When orthorhombic Ge1 O6 Si2 (C222) is calculated with DFT (PBEsol) (remark: doubtful), the directionally averaged hole effective mass (harmonic mean) is 3.229 m_0.
When rhombohedral Cl6 Li1 Nb1 (R-3) is calculated with vdW-DF, the directionally averaged hole effective mass (harmonic mean) is 2.980 m_0.
We ran r2SCAN+D3(BJ) on GaAl6N7 (R3m) (-3% biaxial strain in the (0001) plane) and found that its directionally averaged hole effective mass (harmonic mean) is 0.707 m_0.
We ran DFT (LDA) on Li3LaPAs (P3m1) and found that its directionally averaged hole effective mass (harmonic mean) is 0.458 m_0.
We ran WC on tetragonal Br1 Cl1 Ti1 (P4/nmm) and found that its directionally averaged hole effective mass (harmonic mean) is 2.292 m_0 and its maximum spin magnetic moment on a single atom is 1.694 μ_B.
We ran DFT (PBEsol) on trigonal Lu1 O3 Y1 (P3m1) (+1.5% isotropic strain within the (0001) plane) and found that its directionally averaged hole effective mass (harmonic mean) is 0.868 m_0.
When orthorhombic Hf1 O8 Zr3 (Pmmm) is calculated with LAK (remark: doubtful), the directionally averaged hole effective mass (harmonic mean) is 0.717 m_0.
When tetragonal Ba1 O9 Sr2 Ti3 (P4/mmm) is calculated with r2SCAN+rVV10 (remark: doubtful), the directionally averaged hole effective mass (harmonic mean) is 1.211 m_0.
We ran DFT (r2SCAN) on LaLuSc2O6 (R32) and found that its directionally averaged hole effective mass (harmonic mean) is 0.835 m_0.
When trigonal Ge1 O8 Si1 Sn4 (P3m1) is calculated with DFT (LDA), the directionally averaged hole effective mass (harmonic mean) is 0.920 m_0.
We ran revPBE+D3 on Ga2AsP (Cm) (+2% uniaxial strain along [001]) and found that its directionally averaged hole effective mass (harmonic mean) is 0.186 m_0.
We ran rVV10 on monoclinic Mo3 O12 W1 (Pm) (+1.5% isotropic strain within the (001) plane) and found that its directionally averaged hole effective mass (harmonic mean) is 1.881 m_0, its energy difference ΔE with respect to the unstrained lattice is 4.077 meV per atom and its mean biaxial stress (tension positive) is 3.255 GPa.
When monoclinic Hf1 O7 Si1 Y2 (Cm) (ε_[001] = +1%, uniaxial) is calculated with DFT (LDA) (remark: doubtful), the directionally averaged hole effective mass (harmonic mean) is 1.614 m_0.
We ran DFT (PBE) on hexagonal Al1 O4 Rb1 Si1 (P6<sub>3</sub>) (remark: doubtful) and found that its directionally averaged hole effective mass (harmonic mean) is 1.931 m_0.
When hexagonal BN is calculated with rev-vdW-DF2 (remark: doubtful), the directionally averaged hole effective mass (harmonic mean) is 1.024 m_0.
When monoclinic As2 Cl2 Sc1 V1 (Pm) is calculated with DFT (PBE) (remark: doubtful), the directionally averaged hole effective mass (harmonic mean) is 1.476 m_0.